Calculated properties

Crystal & System & Method & Remark & Result \\
\hline
Cl-passivated Si(100)-2×1 with each dimer atom bonded to one Cl & reaction Cl* + PH3 → PH2* + HCl, surface cell area 1.18 nm² & r2SCAN+rVV10 & this method missed its lab check on barriers & E$_{a}$ from the adsorbed state 0.94 eV; transition-state energy referenced to the reactants at infinite separation 0.80 eV \\
alpha-cristobalite SiO$_{2}$ (101) surface, single silanol coverage 4.9 /nm² & reaction O-Si(SiCl3)Cl2* + H → O-Si(SiCl3)Cl* + HCl (ligand's removal by a hydrogen atom; following O-H* + Si2Cl6 → O-Si(SiCl3)Cl2* + HCl; the grafted Si is bonded to one O of the surface; SiCl3 = trichlorosilyl), 1.63 nm² supercell & HSE06-D3(BJ)//r2SCAN+rVV10 & not checked against measurements & activation barrier from the adsorbed state 0.63 eV; apparent barrier referenced to separated reactants 0.61 eV; E$_{a}$,rev (from adsorbed products) 0.72 eV; ΔE‡_overall, largest rise from any state to a subsequent one, desorption step included 0.63 eV \\